Within r2SCAN+rVV10, In(101) on an AlN(11−20) substrate (remark: this method failed its lab check) is found to have a work of separation of 1.05 J m⁻², a min(W_sep, 2γ_metal) of 1.03 J m⁻² and a θc of 0 deg.

Within r2SCAN+rVV10, a film of Cu3Au-type NbIr3(111) on hexagonal WSe2(0001) (remark: this method failed a lab check: work of separation) is found to have a work of separation of 1.31 J m⁻².

a film of orthorhombic InOF(100) on tetragonal Ga2Te5(101) was studied in r2SCAN+rVV10, where its work of separation equals 1.15 J m⁻², its minimum interfacial distance equals 1.89 Å and its dipole potential step across the interface equals 1.42 eV.

Within r2SCAN+rVV10, Cu(111) on a CoSi2(110) substrate is found to have a work of separation of 3.29 J m⁻², a min(W_sep, 2γ_metal) of 3.29 J m⁻², a θc of 39 deg and an interfacial distance of 1.99 Å.

P21/m Zn3Mo2O9(001) on P-31m CaSb2O6(10-11) was studied in r2SCAN+rVV10, where its work of separation equals 1.03 J m⁻², its minimum interfacial distance equals 1.99 Å and its dipole potential step across the interface equals -0.25 eV.

Within r2SCAN+rVV10, Cmcm Hf3AlN(010) on P42/nmc ZrO2(100) (remark: this method failed a lab check: work of separation) is found to have a work of separation of 2.42 J m⁻².

a film of M-GdNbO4(010) on hexagonal BN(0001) was studied in r2SCAN+rVV10, where its work of separation equals 0.31 J m⁻², its minimum interfacial distance equals 2.91 Å and its dipole potential step across the interface equals 0.18 eV.

Within r2SCAN+rVV10, a film of orthorhombic ScSi(010) on cubic Cu3NbS4(110) (remark: this method failed a lab check: work of separation) is found to have a work of separation of 1.30 J m⁻².

a film of tetragonal TaO2(100) on orthorhombic Ni3B(010) was studied in r2SCAN+rVV10, where its work of separation equals 2.38 J m⁻², its minimum interfacial distance equals 1.86 Å and its contact potential Vc equals -0.42 eV.

Within r2SCAN+rVV10, a film of half-Heusler YPtSb(110) on orthorhombic Ag3PS4(100) is found to have a work of separation of 1.24 J m⁻², a minimum interfacial distance of 2.45 Å and a dipole potential step across the interface of -1.53 eV.

a film of cubic ZrN(100) on L-Mg2NF(001) was studied in r2SCAN+rVV10 (remark: this method failed a lab check: work of separation), where its work of separation equals 0.81 J m⁻².

Im-3m K(110) on Pnma IrSi(011) was studied in r2SCAN+rVV10, where its work of separation equals 1.30 J m⁻², its minimum interfacial distance equals 3.28 Å and its contact potential Vc equals -2.47 eV.